## VSiC2 (No. 156), (11-20) facet, film 4.7 angstroms in thickness
DFT-PBEsol results
surface energy: 2.42 J/m2

## C54 TiSi2 (No. 70), (0 1 0) facet, film 10.3 angstroms in thickness
MACE-MPA-0 (machine-learned potential) results
surface energy: 2.00 J/m2

## Y2Sc2Si3 (No. 187), (11-20) facet, film 4.7 angstroms in thickness
DFT-r2SCAN results
surface energy: 1.07 J/m2

## In2GaPAs2 (No. 156), (11-20) facet, film 8.4 angstroms in thickness
DFT-r2SCAN results
remark: doubtful: it includes the strain energy of another functional's geometry
surface energy: 0.55 J/m2

## TaGaAs (No. 5), (0 0 1) facet, film 4.5 angstroms in thickness
MACE-MPA-0 (machine-learned potential) results
surface energy: 1.16 J/m2

## Zn2Al3 (No. 71), (0 0 1) facet, film 7.1 angstroms in thickness
PET-MAD-S 1.6 (machine-learned potential) results
surface energy: 1.03 J/m2

## wolframite-type ScTaO4, (0 1 0) facet, film 5.7 angstroms in thickness
WC results
remark: doubtful: it includes the strain energy of another functional's geometry
surface energy: 0.98 J/m2

## low-temperature Ni3Sn2, (1 0 0) facet, film 14.1 angstroms in thickness
DFT-PBEsol results
surface energy: 1.61 J/m2

## CoAu3Cu2Sn6 (P-3m1), (10-10) surface, 10.8 Å film
PET-OMat-S (machine-learned potential) results
surface energy: 0.60 J/m2

## LiAg2Cd (P4/mmm), (110) surface, 4.5 Å film
PET-MAD-S 1.6 (machine-learned potential) results
surface energy: 0.70 J/m2

## NiFe (No. 129), (1 1 0) facet, film 3.5 angstroms in thickness
DFT (LDA) results
remark: doubtful: it includes the strain energy of another functional's geometry
surface energy: 3.14 J/m2

## hcp Hf (No. 194), (0001) facet, film 22.7 angstroms in thickness
DFT-PBEsol results
remark: doubtful: it includes the strain energy of another functional's geometry
surface energy: 1.88 J/m2